First-principles data

An atomically thin sheet of ordered In0.5Ga0.5Se was studied in LAK (remark: doubtful), where its electron affinity χ equals 3.66 eV.
An atomically thin sheet of Pt3SSe5 was studied in DFT (PBE) (remark: doubtful), where its electron affinity χ equals 4.51 eV.
A sheet of WMoSe4 was studied in revTPSS, where its electron affinity χ equals 3.84 eV.
Within DFT (PBE), an atomically thin sheet of SnO is found to have an electron affinity χ of 2.35 eV.
Within HSE06@PBE, an atomically thin sheet of GeBiSbTe4 (remark: doubtful) is found to have an electron affinity χ of 3.98 eV.
Within DFT (PBEsol), an atomically thin sheet of SnCdS2 (in the SnCdSe2 lattice) (remark: doubtful) is found to have an electron affinity χ of 4.30 eV.
Within hybrid DFT (HSE06), an atomically thin sheet of Bi2Al2As3I3 (remark: doubtful) is found to have an electron affinity χ of 4.08 eV.
A sheet of GaSbSeTe2 was studied in DFT (PBE) (remark: doubtful), where its electron affinity χ equals 4.42 eV.